## Si(100)-(2×1), with one F on each dimer atom, etch step (*Si)2(*SiF)SnF + HF(g) → (*Si)2SnF2 + *SiHF (HF breaking the Sn-Si dimer bond; Sn in place of the reacting Si atom), 1.18 nm² cell
rev-vdW-DF2//r2SCAN+rVV10 results
remark: r2SCAN+rVV10 missed its lab check on barriers
forward barrier from the adsorbed state: 1.05 eV
relative TS energy (separated reactants = 0): 0.76 eV
reverse activation energy: 1.28 eV

## a-SiO$_2$ with a surface OH coverage of 4.1 per nm², reaction O-H* + LaCp3 → O-La(C5H5)2* + CpH (LaCp3 = tris(cyclopentadienyl)lanthanum), A = 1.45 nm² per cell
rev-vdW-DF2//r2SCAN+rVV10 results
remark: r2SCAN+rVV10 missed its lab check on barriers; one patch of a glass that a learned potential made; the slab has a lower form
activation energy E$_a$ referenced to the adsorbed state: 0.67 eV
E$_{TS}$ − E(separated reactants): -0.73 eV

## clean ruthenium (0001) surface, reaction TiCl2* → TiCl* + Cl* (further dissociation; following TiCl4 → TiCl3* + Cl* and then TiCl3* → TiCl2* + Cl*; the grafted Ti is bonded to four Ru of the surface), A = 1.01 nm² per surface cell
RPBE//r2SCAN+rVV10 results
remark: not checked against measurements
reaction barrier: 0.77 eV
reverse activation energy: -0.01 eV

## bare Mo(110), reaction C5H13O2Si* → C3H7* + C2H6O2Si* at a full inhibitor layer of trimethoxy(propyl)silane (bound by Si(nPr)(OMe)3 → SiC5H13O2* + CH2O* + ½ H2; 2.0 per nm²), 1.54 nm² cell
rev-vdW-DF2//r2SCAN+rVV10 results
remark: r2SCAN+rVV10 missed its lab check on layers' densities and losses; a higher saddle may lie on the way
activation energy barrier: 0.86 eV